First-principles data

formula  symmetry  case  functional  cell volume per atom [A^3/atom]
NbW2CrP2  P4mm  -  PET-OMat-S (machine-learned potential)  14.5
SiGe  Pmma  4 + 4 superlattice  PET-OMat-S (machine-learned potential)  22.0